Simulation summary

bare W-terminated (0001) WC, reaction HfCl4 → HfCl3* + Cl* at a full inhibitor layer of aniline (bound by aniline → C6H6N* + ½ H2; 3.4 per nm²), 0.88 nm² cell | r2SCAN+rVV10 (remark: the inhibitors move aside, over an unknown barrier; the layer has a lower form) | Hf–Cl distance between the reacting atoms in the transition state 3.84 angstrom | Cl–W distance between the reacting atoms in the transition state 3.05 angstrom | Hf–W distance between the reacting atoms in the transition state 4.57 angstrom
bare Si-Co-Si-terminated CoSi2(111) surface, reaction HfCl4 → HfCl3* + Cl* at a full inhibitor layer of butanethiol (bound by BuSH → C4H9S* + H*; 3.6 per nm²), less one molecule per cell,, 1.10 nm² cell | r2SCAN+rVV10 | Hf–Cl distance between the reacting atoms in the transition state 3.21 angstrom | Hf–Si distance between the reacting atoms in the transition state 2.88 angstrom | Cl–Si distance between the reacting atoms in the transition state 2.16 angstrom